DFT results

low-density amorphous structure of InGaZnO4 at 4.75 grams per cubic centimetre, O atom (bonded to 2 Ga and 2 Zn at 1.88 to 2.35 Å), defect-free, quenched sample 8
functional: HSE06 on r²SCAN geometries
remark: such values missed their lab check; a learned potential made the glass; the sign means little, as η is near 1
C_Q (e²qQ/h) of ¹⁷O: 3.61 MHz